## bond scission of adsorbed Mo(OH)Cl3 that gives MoOCl3* and H* on molybdenum (110)
rev-vdW-DF2 results
remark: this method puts whole depositions too far uphill
reaction energy with each species adsorbed separately: -0.83 eV

## cleavage of hydrogen from surface-bound CHCHC, with CCHC and H both staying adsorbed, on Al3Ti(110) terminated by aluminum
rev-vdW-DF2 results
remark: not checked against measurements
reaction energy with each species adsorbed separately: 0.21 eV